Crystal & Space group & Case & Method & Remark & Result \\
\hline
TaCl5 adsorbed on bare rutile TiO2(110) & - & coverage 0.87 per nm², intact & r²SCAN+rVV10 & at best metastable, as a reacted form is lower in r2SCAN+rVV10 & min. d(Cl–Ti), adsorbate Cl to surface Ti 2.87 Å; largest-magnitude change in Ta-Cl bond length on adsorption (signed) 0.042 Å \\
Ru(Me-amd)2(CO)2 adsorbed on Ru(10-15) precovered with 17.7 Si per nm² & - & 1.69 nm² cell, Me-amd: N,N'-dimethylacetamidinate & RPBE//rev-vdW-DF2 & the same calculation in rev-vdW-DF2 missed its lab check on clean surfaces; an adsorbed state may be short-lived; the layer is metastable; the clean surface was searched harder than the layer; it binds differently on the clean surface & change in adsorption energy relative to the clean surface (positive = weaker binding) 1.75 eV \\
bare Ir(111) & - & band of the antisymmetric N-C stretch of CH3 bonded to N (mixed with the rock of CH3 bonded to N; the lower in wavenumber of 2 such; 3 modes per cell) at the reacting site after the step Hf(NMe2)4 → Hf(NMe2)3* + NMe2*, 1.0 nm² cell & PBEsol & such values missed their lab check in r2SCAN+rVV10; the product may have lower forms & ω$_{harm}$ (intensity-weighted mean) 1001 cm-1 \\
Ni2Si & Pnma & dissolved Pt, rich limits set by the pure elements or spontaneous vacancies, ignoring other compounds & PBEsol on r²SCAN geometries & not checked against measurements; this route is in doubt & activation energy for interstitial diffusion at equilibrium under Ni-rich conditions, referenced to the most stable site 4.43 eV; activation energy for interstitial diffusion at equilibrium under Si-rich conditions, referenced to the most stable site 5.36 eV \\
a-In-Zn-O (cation ratio In:Zn = 1:2) & - & O atom (bonded to 1 In and 3 Zn at 1.90 to 2.22 Å), defect-free, quenched sample 5 & HSE06 on r²SCAN geometries & such values missed their lab check; a learned potential made the glass & ¹⁷O NMR quadrupolar coupling parameter C_Q 1.67 MHz \\
adsorbate-free GaN(10-10) & - & ordered monolayer of the amine C18H39N (R-NH2 → RNH2*, R = octadecyl), 4.06 molecules per nm², 2 per cell & rev-vdW-DF2 & this kind of calculation missed its lab check; such changes were mostly too negative; protons moved, so the layer isn't quite the equation's product & ΔΦ (vacuum level shift, no band bending) -1.68 eV \\
clean wurtzite ZnO(10-10) surface & - & reaction Ta(NMe2)5 → Ta(NMe2)4* + NMe2* (dissociative adsorption), 1.34 nm² cell & rev-vdW-DF2//r²SCAN+rVV10 & not checked against measurements & adsorption energy before reaction (negative if bound) -1.82 eV; E(product) − E(separated reactants) -2.38 eV \\
WC & P-6m2, no. 187 & N interstitial migration, at rest N takes a site of C and pushes that atom out, in the fastest direction, nearly isotropic & PBEsol + harmonic transition-state theory on rescaled r²SCAN geometries and vibrations & not checked against measurements; a lower path may have been missed; most of the impurity would be trapped at vacancies, so a measured diffusivity would be lower & common logarithm of the diffusion constant in m² s⁻¹ at 100 °C -37.4; common logarithm of the diffusion constant in m² s⁻¹ at 400 °C -23.2; common logarithm of the diffusion constant in m² s⁻¹ at 800 °C -16.5; Arrhenius activation energy E$_a$ of diffusion at 400 °C 2.38 eV; log10 D$_0$ (D$_0$ in m²/s, T = 400 °C) -5.3 \\
adsorbate-free hexagonal La$_2$O$_3$(0001) & - & etch step *OH + *OH → *O + H2O(g) (H2O forming from OH and a neighbouring OH; once the site has reacted with 2 HCl), 1.20 nm² cell & HSE06-D3(BJ)//r²SCAN+rVV10 & not checked against measurements; other bonds change too; the initial surface may have a lower form & rxn energy (to sep. products) 1.41 eV; E(adsorbed products) − E(reactants), before desorption 0.68 eV \\
the intermediate in the aqueous cleavage of the Ge-O bond of Ge(GeH3)2(OH)-OGeH3 (a cluster model of germanium's native oxide) by HCl & - & 3 further explicit waters, etchant at 1 mol/L, its parts already together, associative path; at this point: adduct & ωB97M-V/SMD//B3LYP-D4 & - & bond order (Wiberg) of the Ge–O linkage to the departing fragment 0.40; IAO net charge q(Ge) of the central atom 0.79 e; net atomic charge of the leaving O from IAO population analysis -0.79 e; Wiberg bond order of the new Ge–Cl bond 0.41 \\
elementary step RuO$_2$* → RuO* + O* at the Al/Ru-terminated (110) surface of RuAl & - & - & r²SCAN+rVV10//rev-vdW-DF2 & the same calculation in rev-vdW-DF2 missed its lab check; the slab's lower magnetic state isn't used & barrier height from the adsorbed reactant to the transition state 0.42 eV; E$_{TS}$ relative to the gas-phase reactant -5.33 eV \\
atomic B on the Rh(110) surface & - & 1.6 B atoms/nm², most stable site & r²SCAN+rVV10 on rescaled rev-vdW-DF2 geometries & the same calculation in rev-vdW-DF2 missed its lab check on pure metals & adsorption energy of B relative to gas-phase BH$_3$ − 3/2 H$_2$ (negative = exothermic) -1.91 eV \\
InGaZnO4 (R3m) with As on 11.1% of the Zn sites (1.4×10²¹ cm⁻³) & - & crystal with Ga and Zn in separate layers, periodic array of neutral dopants, at the undoped r2SCAN lattice, site symmetry 1, no spin-orbit coupling & HSE06 on r²SCAN geometries & this method missed its lab check; another form is close in energy, and other methods may prefer it & Burstein–Moss shift of the undoped host at the same electron concentration in the rigid-band approximation 1.341 eV; optical mass m$_{opt}$ of the unperturbed host bands filled to the same electron concentration 0.455 m0; bare plasma frequency ω$_p$ of the pristine host under rigid-band n-type doping to the same carrier density 2.03 eV \\
the aqueous cleavage of the Ti-O bond of Ti(OH)F2-OTi(OH)3 (a cluster model of TiO2) by F⁻ & - & 3 further explicit waters, etchant at 1 mol/L, a path on which the metal first binds the new group & ωB97M-V/C-PCM//B3LYP-D4 & this method missed its lab check; includes the metal's uptake of water; the metal may hold too few waters; forms with a further bridge, which can be much lower, were left out & Gibbs free energy of the reactant complex relative to the separated reactants at 25 °C -44.8 kJ/mol; activation free energy ΔG‡ from the isolated reactants to TS1 at 25 °C (H transfer with formation of the Ti-F bond) -17.6 kJ/mol; free-energy difference at 25 °C (first intermediate, with the bond intact and a non-water entering group attached to the metal, minus separated reactants) -67.3 kJ/mol; ΔG(separated reactants → TS2) at 25 °C (H transfer) -14.2 kJ/mol; G(INT2) − G(separated reactants) at 25 °C (bond intact, new non-aqua ligand on the metal) -57.9 kJ/mol; free energy of the product complex with respect to the isolated reactants at 25 °C -41.5 kJ/mol \\
O-vacancy defect near the interface of an amorphous HfO$_2$ film on amorphous Al$_2$O$_3$ & - & 5.0 Å into the amorphous Al2O3 from interface 1 & HSE06 & one site in one model; shallow levels aren't counted; includes a wider rearrangement of the stack; a lower state of another sort isn't counted; a lower structure may be missing & stable charge state at the a-HfO$_2$ VBM 2 e; stable charge state at the CBM of amorphous HfO$_2$ 0.00 e \\
V & Im-3m, no. 229 & F interstitial migration, under 1 bar each of HF and H2, as if the solution stayed dilute and no compound formed & r²SCAN+rVV10 + harmonic transition-state theory on rescaled r²SCAN geometries and vibrations & not checked against measurements; run without spin, though r2SCAN would give the crystal moments & base-10 logarithm of the permeability in atoms per meter per second at 100 °C 5.4; base-10 logarithm of the permeability in atoms per meter per second at 400 °C 10.8; base-10 logarithm of the permeability in atoms per meter per second at 800 °C 13.4 \\
short-circuited RuO$_2$(100)/Hf$_{0.5}$Zr$_{0.5}$O$_2$(001)/RuO$_2$(100) capacitor with a polar Pca2_1 film and O-terminated electrodes & - & 10 cation planes thick, ordered alloy, rutile RuO2 strained to fit the film, abrupt single-domain model, polarization counted from cubic fluorite, at the interface that the polarization points away from & r²SCAN+rVV10 & not checked against measurements; the film reconstructed here & distance between the film's outermost cation plane and the first electrode plane 1.70 Å; buckling of the first electrode layer 0.39 Å; total Bader charge in the interface-side half of the electrode slab -0.75 e/nm²; Bader atomic charge averaged over the film's outermost O atoms -1.04 e; maximum height of the film's O atoms above its outermost cation plane 1.53 Å \\
elementary step CH$_3$C(CH$_3$)NCCHN* → CH$_3$C(CH$_2$)NCCHN* + H* at the Co/Si-terminated (110) surface of CoSi$_2$ & - & - & harmonic transition-state theory on RPBE//rev-vdW-DF2 & - & decadic logarithm of the forward rate coefficient in s⁻¹ at 200 °C -0.9; decadic logarithm of the forward rate coefficient in s⁻¹ at 300 °C 1.3; decadic logarithm of the forward rate coefficient in s⁻¹ at 400 °C 2.9; base-10 logarithm of the per-site reverse rate constant in s⁻¹ at 300 °C and unit coverages 6.5 \\
bixbyite In2O3 & Ia-3 & Mg on In's site next to Si on In's site, in its lowest form at each charge & r2SCAN & not checked against measurements & relaxation volume in charge state 0 -12.5 Å³; lower bound over defect orientations of the formation energy change per unit tensile biaxial strain in the (001) plane, defect charge 0 67 meV/%; biaxial strain coefficient of the defect formation energy ((001) plane, tensile positive), highest value over all orientations, charge state 0 178 meV/%; lowest slope of formation energy vs. tensile strain among defect orientations, uniaxial stress along [110], charge 0 -5 meV/%; rate of change of the formation energy with uniaxial-stress tensile strain along [110], q = 0, highest value over orientations 65 meV/% \\
NiAl$_3$ & Pnma, no. 62 & cementite-type structure, axes c < a < b, in shear on (010) along [100], other stresses relaxed & r2SCAN & this method missed its lab check & ideal shear strength (first maximum of the true stress) 11.8 GPa; τ$_{ideal}$/G 0.173 \\
planar-constrained hexagonal h-AlN with 12.5% of the cations replaced by Li and 25% by Si & - & stress-free, one quasi-random Al30Si12Li6N48 cell & PBEsol & not checked against measurements & total energy difference with respect to the wurtzite phase 185.1 meV per formula unit \\
amorphous In-Ga-Zn oxide (In:Ga:Zn = 1:4:1) & - & O atom (bonded to 3 Ga; 2.96 Å from the defect) at an O vacancy (charge 0; the missing O was bonded to 3 Ga; nearest metals Ga at 1.4 Å, Ga at 1.7 Å, Ga at 2.4 Å, Ga at 3.5 Å and In at 3.6 Å) & HSE06 on r²SCAN geometries & such values missed their lab check; a learned potential made the glass & ¹⁷O NMR quadrupolar coupling parameter C_Q 5.22 MHz \\
rhombohedral LaAlO3 & R-3c & Sn on Al's site, charge -1, atom: Sn with 6 O at 2.11 to 2.20 Å, part of the defect & HSE06 ΔSCF on r²SCAN geometries & such values missed their lab check, which had only other elements & Sn 3d core-level binding energy shift relative to substitutional Sn on the Al site in charge state +1 -1.78 eV \\
hydroxylated monoclinic HfO2(-111), with 2.3 terminal OH and 2.3 bridging OH per nm² & - & band of the bend of OH bonded to two Hf (the lower in wavenumber of 2 such; one mode per cell) at the reacting site before the step O-H* + GaEt3 → O-GaEt2* + C2H6, 1.3 nm² cell & PBEsol & not checked against measurements; rough, from few k-points & in-plane infrared intensity I$_x$ + I$_y$ per cell 150 km/mol \\